First-principles data

Calculations on InZr2AsS2 in P-3m1 with r²SCAN yield a calculated VBM–CBM gap of 0.00 eV. Calculations on Co2Ir5Ge in Amm2 with r²SCAN yield a volume per atom of 13.6 Å^3/atom. Calculations on La9GaSe11 in C2 with r²SCAN+rVV10 yield a magnetic moment per atom of 0.00 μ_B/atom. With r²SCAN, we obtain for a neutral Cu vacancy defect (VCu) in Cu8Ni4Fe3AlS16 in I-42m (Cu-rich growth conditions) a defect formation enthalpy ΔHf of 1.37 eV. Calculations on BaHgS2 in Pmc2_1 with r²SCAN yield a magnetic moment per atom of 0.00 μ_B/atom. With r²SCAN, we obtain for the (01-12) facet of LuGaF6 in R-3 a surface formation energy of 0.79 J m-2. Calculations on zinc orthogermanate in P4_122 with r²SCAN+rVV10 yield a formation energy from the elements of -1.81 eV atom⁻¹. With r²SCAN+rVV10, we obtain for Cu9Mg2GaSn4Te16 in P-4 a magnetic moment per atom of 0.00 μ_B/atom.